DFT results

## lakargiite (calcium zirconium trioxide), (100) surface
DFT (r2SCAN) results
surface energy: 1.4 J/m²

## BaHgS2 (space group Pmc21), (121) surface
DFT (r2SCAN) results
surface energy: 0.4 J/m²

## YCoNi (space group Imma), (110) surface
DFT (r2SCAN) results
surface energy: 1.6 J/m²

## antifluorite rubidium(I) oxide (space group Fm-3m, #225), (211) surface
DFT (r2SCAN) results
surface energy: 0.3 J/m²

## Ti$_5$Rh (space group Cmcm, #63), (130) surface
DFT (r2SCAN) results
surface energy: 2.0 J/m²

## MoSi2-type FeAl$_2$, (001) surface
DFT (r2SCAN) results
surface energy: 1.6 J/m²

## C6H14N4 (space group C2/c), (100) surface
r²SCAN+rVV10 results
surface energy: 0.1 J/m²

## MnAl$_3$ (space group P-6m2, #187), (10-11) surface
DFT (r2SCAN) results
surface energy: 1.3 J/m²